TiC-gated stack of 2.5-nm-thick HfO2 on 0.7-nm-thick SiO2 whose oxygen layer contains 3 N and whose contact plane contains 3 Al and 1 Ga by VASP (PBE) -> gate threshold voltage 0.588 V, log10 of the gate leakage current density -8.92 A/cm², effective metal work function 4.80 eV
PbCdI3(2-1-11) slab (P-31m) by r2SCAN+rVV10 (remark: perhaps lowered by a distortion) -> γ_surf 0.17 J m-2